crystal  symmetry  case  theory  remark  result
In7GaP7As  Pm  neutral In vacancy (site 5 of 7), 32-atom cell, from the pure elements  PBEsol  doubtful  E_form 3.80 eV
K2GeSe3  P-1  substitutional phosphorus impurity at the selenium site (site 1 of 3), 1 out of 18  PBEsol  -  calculated E_LUMO − E_HOMO 0.242 eV